Calculated properties

the dissociation of adsorbed SiClI2 into adsorbed SiClI and I on the Ni/Si-terminated NiSi(111) surface was studied in harmonic transition-state theory on r2SCAN+rVV10//rev-vdW-DF2 (remark: the same calculation in rev-vdW-DF2 missed its lab check on barriers; the surface itself rearranges; a bond is so stretched that an adsorbate may be little more than its pieces), where its 300 °C reverse rate constant per site at unit coverages, log10(k/s⁻¹) equals 2.9.

Within ωB97M(2)//PBE0-D3(BJ), the gas-phase reaction Ir(thd)(chd) + NH3 → Ir(NH2)(chd) + Hthd (chd: 1,3-cyclohexadiene, thd: 2,2,6,6-tetramethyl-3,5-heptanedionato) (remark: not checked against measurements) is found to have a ΔH(298 K) of reaction of 113.6 kJ/mol.

The reaction O-[C5H13O2Si]* + MoCl5 → O-MoCl4* + [C5H13O2Si]Cl at a full inhibitor layer of trimethoxy(propyl)silane (bound by Si(nPr)(OMe)3 + H* → SiC5H13O2* + CH4O; 2.8 per nm²) on amorphous SiO2 with 4.1 OH per nm² (1.45 nm² cell, gas at 10 Pa) was studied in transition-state theory on optB88-vdW//r2SCAN+rVV10 (remark: not checked against measurements; an unconfirmed saddle; one patch of a glass that a learned potential made; the separated products may be too high; the slab has a lower form; with estimated vibrations), where its log10(r_net / s⁻¹) per site at 250 °C, competing reactions neglected equals -17.2, its log10(r_net / s⁻¹) per site at 400 °C, competing reactions neglected equals -13.5 and its log10(r_net / s⁻¹) per site at 550 °C, competing reactions neglected equals -11.1.

Within HISS, a dangling bond on an N atom bonded to three Ga, near Si3N4/polar-GaN interfaces (1.0 Å into the GaN from interface 2, the N face, (000-1), of GaN against Si3N4, total charge +1, reaction: N-H + H on an anion → bare N + H2) (remark: one path at one site in one model; the bonds that change differ from those named; the end was held apart, and is no minimum; the H2 is bound to the site; a lower spin state wasn't relaxed; not checked against measurements) is found to have a relative energy of the final state (zero = isolated neutral dangling bond + H2 gas + hole at E_V of GaN) of -0.78 eV.

the loss of H⁻ from CF3CH2OH on gas-phase electron attachment to leave neutral OCH2CF3 (parent molecule: 2,2,2-trifluoroethanol) was studied in r2SCAN-D4//ωB97X-D3(BJ) (remark: not checked against measurements), where its 0 K thermochemical limit for the reaction equals 3.59 eV.

Within ωB97M-V//ωB97X-D3(BJ), gaseous Ti(NH2)4 (name: tetraamidotitanium) is found to have a Ti-centred 3d character of the orbital holding the additional electron in the structurally relaxed anion of 86 %, a H-centred 1s character of the orbital holding the additional electron in the structurally relaxed anion of 8 %, an excess-electron MO fraction outside the free atoms' occupied AO shells (optimized anion) of 6 % and a √⟨r²⟩ of the excess-electron orbital at the anion's equilibrium structure of 1.1 Å.

An O atom (bonded to 2 Ga and 1 Zn; 3.56 Å from the defect) at an O vacancy holding one H (charge -1; as H on metal; the missing O was bonded to 2 In, 1 Ga and 1 Zn; nearest metals Ga at 1.7 Å, Zn at 2.6 Å, In at 2.6 Å, In at 3.0 Å and Zn at 3.4 Å) in underdense amorphous InGaZnO4 of density 4.75 g/cm³ was studied in r²SCAN (remark: such values missed their lab check; a learned potential made the glass; it may ionize in a larger cell; metals trap two of the electrons, and in HSE06 such forms are almost never as stable as charge +1; includes a lasting rearrangement of the glass), where its ¹⁷O quadrupole coupling constant (C_Q) equals 4.76 MHz and its asymmetry parameter of the nuclear quadrupole interaction equals 0.77.

Within B2GP-PLYP-D3(BJ)//ωB97X-D3(BJ), the gas-phase dissociative electron attachment e⁻ + Si(OH)(OMe)3 → Si(OH)(OMe)2 + OCH3⁻ (remark: not checked against measurements) is found to have a 0 K thermochemical limit for the reaction of 3.81 eV.

An O atom (bonded to 2 In and 1 Ga; 2.77 Å from the defect) at an O vacancy holding one H (charge +1; as H on metal; the missing O was bonded to 2 In, 1 Ga and 1 Zn; nearest metals Ga at 1.7 Å, In at 2.1 Å, In at 2.6 Å, Zn at 2.6 Å and Ga at 3.7 Å) in amorphous phase of In-Ga-Zn-O with 1:3:2 cation stoichiometry was studied in LAK on r2SCAN geometries (remark: such values missed their lab check; a learned potential made the glass), where its ¹⁷O quadrupole coupling constant (C_Q) equals 3.32 MHz.

Within B2GP-PLYP-D3(BJ)//ωB97X-D3(BJ), gaseous ReOBr⁺ (quartet, cation of: bromooxorhenium) (remark: the doublet is spin-contaminated, so the true gap may differ much) is found to have a ΔE_elec (doublet − quartet) of 0.23 eV.

Within ωB97M-V//ωB97X-D3(BJ), F atom loss from gaseous GeF2(NH2) to form GeF(NH2) (remark: not checked against measurements) is found to have an energy required to break the bond at T = 0 K of 3.05 eV.

Within r2SCAN-D4//ωB97X-D3(BJ), the gas-phase dissociative electron attachment e⁻ + AlH3(NCMe) → AlH2(NCMe)⁻ + H (NCMe: acetonitrile) (remark: not checked against measurements) is found to have a 0 K thermochemical limit for the reaction of 2.41 eV.

breakdown of CHCCHCCH already adsorbed on molybdenum (321) into CHCCH* and CHC* was studied in rev-vdW-DF2 (remark: this method missed its lab check), where its transition-state energy relative to the adsorbed reactant equals 0.81 eV.

A Si atom (bonded to 1 O at 1.62 Å, 1 H at 1.69 Å and 2 Si at 2.34 to 2.38 Å; bonded to the added H; 1.0 Å into the Si from the interface) at interstitial H (charge +1; 1.9 Å into the Si from the interface) in a stack of SiO2 on Si(001) (model 2) was studied in HSE06 (remark: one small model of the interface), where its q_IAO(Si) in the ground state equals 0.82 e.

gaseous Ir(C2Me2)(CO) (name: (2-butyne)(carbonyl)iridium) was studied in ωB97M-V//ωB97X-D3(BJ) (remark: not checked against measurements), where its adiabatic electron affinity EA_ad equals 1.55 eV.

The reaction O-H* + Hf(NMe2)4 → O-Hf(NMe2)3* + HNMe2 (Hf(NMe2)4 = tetrakis(dimethylamido)hafnium) at a full inhibitor layer of acetylacetone (enol) (bound by Hacac + OH* → C5H7O2* + H2O; 3.1 per nm²), less one molecule per cell, on amorphous Ta2O5 film surface with an areal OH density of 4.7/nm² (1.27 nm² cell, gas at 10 Pa) was studied in transition-state theory on optB88-vdW//r2SCAN+rVV10 (remark: not checked against measurements; one patch of a glass that a learned potential made; other bonds change too; the slab has a lower form; with estimated vibrations), where its log10 of the backward rate constant (s⁻¹) at 250 °C equals 8.3, its log10 of the first-order rate constant for desorption of the gaseous product in s⁻¹ at 250 °C equals 12.8 and its decadic logarithm of the reaction probability per incident molecule at 250 °C equals 0.0.